## SrBe₉O₁₀ (R3, No. 146)
DFT-r2SCAN results
volume per atom: 8.6 Å³ per atom

## GdRuAl₄Ge₂ (R-3m, No. 166)
DFT-r2SCAN results
theoretical density: 5.52 g/cm^3
formation energy with respect to competing phases: 72 meV atom⁻¹
E_coh: 4.57 eV atom⁻¹
total DOS at the Fermi energy: 0.17 per eV per atom

## Li₂ReI₆ (R32, No. 155)
r²SCAN+rVV10 results
E_form: -0.58 eV atom⁻¹

## Ga₂GeSe (P-4m2, No. 115)
DFT-HSE06 results
calculated smallest direct gap: 0.83 eV

## NaBaAlH6 (F-43m)
DFT-HSE06 results
calculated E_gap: 3.75 eV

## NaCoSnO₄ (P-6, No. 174), nonmagnetic calculation
DFT-r2SCAN results
E_form: -1.63 eV atom⁻¹

## LaHTe (P-6m2)
diffusion Monte Carlo on cohesion (with LDA's fixed nodes) results
DMC cohesive energy: 4.57 eV atom⁻¹

## KCaMoF₅ (Pmmm, No. 47)
r²SCAN+U results
volume per atom: 20.2 Å³ per atom

## RhF₄ (Fdd2, No. 43)
DFT-r2SCAN results
maximum on-site magnetic moment: 0.51 μB
saturation magnetisation μ_0M_s: 0.19 T
energy by which FM order is favored over the best competing order: 1.4 meV per magnetic atom

## Pb2SeF2 (P-3m1)
HSE06, on r²SCAN+rVV10's cells results
HSE06 band gap change under 1% in-plane tensile strain: -11 meV

## KCuS (Pnma, No. 62)
r²SCAN+rVV10 results
calculated E_gap: 1.68 eV

## PrAuSn (P6₃mc, No. 186)
DFT-r2SCAN results
E_form: -0.92 eV atom⁻¹

## CaYFeH5 (Imm2)
DFT-r2SCAN results
total magnetic moment per atom: 0.00 μ_B/atom

## Dy₃Te₂S₃ (C2/m, No. 12)
DFT-r2SCAN results
E_form: -2.05 eV atom⁻¹

## FeCoSi (P63/mmc)
DFT-r2SCAN results
theoretical density: 7.12 g/cm^3
formation energy with respect to competing phases: 142 meV atom⁻¹
E_coh: 4.93 eV atom⁻¹
total DOS at the Fermi energy: 0.63 per eV per atom

## PdRhTe₂ (P-3m1, No. 164)
the RPA on formation and cohesion (on PBEsol's orbitals) results
ACFDT-RPA formation energy: -0.35 eV atom⁻¹
E_coh (RPA): 3.66 eV atom⁻¹